Computed values

Formula  System  Method  Remark  Atoms-in-molecules (AIM) charge on C in the ground state [e]  Bader charge on C in the core-hole state, including the charge of the hole [e]  Screening electrons gained by the adsorbate with the core hole (Bader count, which overstates charge transfer)
hydroxylated cubic bixbyite In₂O₃(111) (3.4 bridging OH/nm²)  C atom (in C2H5S; bonded to 2 H, C and S) of reacted EtSH (split into C2H5S (on In) and H (on O)), coverage 0.56 per nm²  r2SCAN on r2SCAN+rVV10 geometries  other products may be lower  -0.04  -1.05  0.21